CrFrF5 [Pnma] was studied in r2SCAN+U, where its ΔHf equals -2.87 eV/atom.